{"compound": "corundum (Al2O3)", "system": "substitutional Ga impurity at the Al site adjacent to a substitutional Ca impurity at the Al site, charge 0, spin 1/2, about C1 symmetry, nucleus: Al with 6 O at 1.85 to 1.97 Å, 1.87 Å from the atom with the most spin", "method": "DFT-HSE06", "remark": "the isotropic part lacks core polarization", "²⁷Al Fermi contact coupling A_iso [MHz]": -14.2, "²⁷Al dipolar hyperfine coupling b (A∥ = a_iso + 2b) [MHz]": 0.82}
{"compound": "w-AlN", "system": "N vacancy defect adjacent to a substitutional Ge impurity at the Al site, charge -3, spin 1/2, about Cs symmetry, nucleus: Al with 3 N at 1.90 to 1.93 Å and 1 Ge at 2.34 Å, 2.34 Å from the atom with the most spin, mean of 2 alike", "method": "DD-PBE0 on HSE06 geometries", "remark": "the isotropic part lacks core polarization", "²⁷Al Fermi contact coupling A_iso [MHz]": 102, "²⁷Al dipolar hyperfine coupling b (A∥ = a_iso + 2b) [MHz]": 9.60}
{"compound": "HfZrO4", "space_group": "Pc", "system": "substitutional Ga impurity at the Hf site adjacent to a substitutional Al impurity at the Hf site, polar orthorhombic phase, Hf and Zr in alternate (001) planes, charge -1, spin 1/2, about C1 symmetry, nucleus: Al with 6 O at 1.85 to 2.04 Å, part of the defect, 1.85 Å from the atom with the most spin", "method": "DFT-HSE06", "remark": "this charge is never the stable one; the isotropic part lacks core polarization", "²⁷Al Fermi contact coupling A_iso [MHz]": -31.0, "²⁷Al dipolar hyperfine coupling b (A∥ = a_iso + 2b) [MHz]": 1.32}